DFT results

oxygen at the symmetric [1-10] tilt boundary Σ3 (112) of fcc rhodium, 1.41 at/nm² of solute by r2SCAN meta-GGA (remark: this method missed its lab check) => energy change on moving the solute from its most stable bulk Rh site to the most stable segregation site (negative if bound) -1.00 eV